Mo3Ir (Pm-3n) | DFT (LDA) | V/N: 14.8 Å³ per atom
tetragonal Au₅RhCr₂ (I4/mmm, #139) | rVV10 (remark: doubtful: it includes the strain energy of another functional's geometry) | formation energy from the elements: 0.13 eV/atom
monoclinic PtNbGe (P2₁/m, #11) | DFT (r2SCAN) | electronic DOS in a window of about ±0.2 eV centered on the Fermi energy: 0.401 states/eV per atom | VRH shear modulus G: 71.72 GPa | Hill Young's modulus E_H: 190.8 GPa | Hill-averaged Poisson ratio: 0.330 | polycrystalline longitudinal sound velocity: 4.786 km s⁻¹ | speed of sound (shear waves, polycrystal): 2.411 km s⁻¹
orthorhombic Ni₂LaCaSi₄ (Amm2, #38), under 4 GPa pressure | DFT (r2SCAN) | lattice parameter a: 3.968 angstrom | b-axis lattice constant: 4.095 angstrom | cell parameter along the c axis: 16.53 angstrom | density: 5.054 g/cc | mean distance to the closest neighbouring atom: 2.487 angstrom | shortest Si–neighbor distance in the first coordination shell: 2.257 angstrom
Li2GaBSe4 (I-4) | SCAN+rVV10 | hole effective mass (harmonic mean over directions): 0.449 m₀
monoclinic In₂K₃I₅ (C2/m, #12) | DFT-PBEsol | V/N: 41.8 Å³ per atom
LiNiH3 (Pm-3m) | PET-OMat-S (machine-learned potential) | lowest optical phonon frequency at Γ (imaginary shown as negative): 259.5 cm^-1
tetradymite-type Bi₂Te₂Se (R-3m, #166), ε_[1-100] = +3%, uniaxial | r2SCAN+D3(BJ) | lattice parameter a: 4.393 angstrom | cell parameter along the c axis: 30.41 angstrom | density: 7.507 g/cc | mean distance to the closest neighbouring atom: 3.057 angstrom | shortest Te–neighbor distance in the first coordination shell: 3.046 angstrom | distance from Te to its farthest first-shell neighbor: 3.063 angstrom; vs experiment: unstrained Bi2Te2Se (R-3m): a = 4.28, c = 29.86 Å; unstrained Bi2Te2Se (kawazulite, R-3m): density 7.5 g/cm³
rhombohedral ordered Cs₁.₅Li₁.₅P (R-3m, #166) | r2SCAN+D3(BJ)-ATM | lowest optical phonon frequency at Γ (imaginary shown as negative): 37.47 cm^-1 | average high-frequency dielectric constant: 5.170 | polarization-averaged long-wavelength refractive index: 2.274
CdPb2S3 (Immm), -0.8% biaxial strain in the (001) plane | DFT-PBEsol | V/N: 23.5 Å³ per atom
trigonal ordered SbSeBr₀.₇₅Cl₀.₂₅ (P3m1, #156) | DFT (r2SCAN) (remark: doubtful: it includes the strain energy of another functional's geometry) | enthalpy of mixing ΔH_mix from the P3m1 end members SbSeCl and SbSeBr: 0.446 meV/atom
tetragonal ordered GaP₀.₈Sb₀.₂ (I-4m2, #119) | PBEsol+D3(BJ) | hole effective mass (harmonic mean over directions): 0.182 m₀
hexagonal Mn₃Ir₃CrV (P-6m2, #187), ε_[11-20] = +1%, uniaxial | SevenNet-l3i5 (machine-learned potential) | strain energy: 0.422 meV/atom | applied uniaxial stress (σ > 0 for tension): 1.000 GPa
Ni6HfAl (P-6m2) | MACE-MPA-0 (machine-learned potential) | K_0: 167 GPa
tetragonal SnAgAuPd (I-4m2, #119) | PET-OMat-S (machine-learned potential) (remark: doubtful: it relaxed to a cell whose proportions differ from the given one's by over 8%) | V/N: 18.4 Å³ per atom
orthorhombic GeGa₂O₄ (Ama2, #40), under biaxial strain of +2% in the (010) plane, other dimensions fixed | DFT (r2SCAN) | ε_s: 8.8
wurtzite magnesium telluride | hybrid DFT (HSE06) | calculated bandgap: 3.30 eV; vs experiment: band gap 3.49 eV (β, wurtzite, direct)
trigonal TiNbS₃Te (P3m1, #156) | rVV10 | elastic stiffness c33: 55.38 GPa | elastic stiffness c44: 8.39 GPa | Hill-averaged Poisson ratio: 0.327
triclinic HgCu₂BrCl₂I (P1, #1) | PET-OMAD-S (machine-learned potential) | formation energy from the elements: -0.46 eV/atom
CdZn5O6 (C222), on the lattice of MgZn5O6 | RS-DDH+SOC | calculated direct band gap: 2.414 eV
trigonal Cu₃FeC₆N₆ (P-31m, #162) | DFT (r2SCAN) | formation energy from the elements: 0.29 eV/atom
tetragonal Cd₂MgS₂Se (I-4m2, #119) | DFT (LDA) | V/N: 24.1 Å³ per atom
KYIn2Cl6 (R3) | PET-OMAD-S (machine-learned potential) | K_0: 16 GPa
hexagonal GaAgY (P6₃/mmc, #194) | DFT-PBEsol | electronic DOS in a window of about ±0.2 eV centered on the Fermi energy: 0.578 states/eV per atom | VRH shear modulus G: 47.41 GPa | Hill Young's modulus E_H: 119.7 GPa | intraband plasma frequency ω_p (isotropic average): 5.181 eV | bare in-plane plasma frequency ω_p,ab: 4.337 eV | c-axis Drude plasma frequency: 6.551 eV
orthorhombic ordered Ga₀.₈Al₀.₂Sb (Imm2, #44) | DFT-PBEsol | lowest optical phonon frequency at Γ (imaginary shown as negative): 46.06 cm^-1 | direction-averaged lattice contribution to the thermal conductivity at 300 K: 26.60 W/(m·K) | mean κ_lat of the monoisotopic crystal at T = 300 K: 27.13 W/(m·K)
hexagonal tungsten sesquioxide (W₂O₃) (P6₃/mmc, #194) | r2SCAN+D3(BJ) | V/N: 11.3 Å³ per atom
triclinic AuPSeS (P1, #1) | DFT (r2SCAN) (remark: doubtful: it includes the strain energy of another functional's geometry) | enthalpy of mixing ΔH_mix from the Cm end members AuPS₂ and AuPSe₂: 3.279 meV/atom
CdS (P63mc) | DFT (r2SCAN) | lowest optical phonon frequency at Γ (imaginary shown as negative): 10.62 cm^-1
Cs2TiF4Cl2 (C2/m), at 2 GPa | hybrid DFT (HSE06) | lowest optical phonon frequency at Γ (imaginary shown as negative): 36.42 cm^-1
triclinic As₂OSeS (P1, #1) | DFT (r2SCAN) | calculated direct band gap: 1.131 eV
orthorhombic BiSnHgAs (I2₁2₁2₁, #24) | hybrid DFT (HSE06) (remark: doubtful: it includes the strain energy of another functional's geometry) | formation energy from the elements: 0.04 eV/atom
β-silyl rubidium | N12 | ε_s: 7.0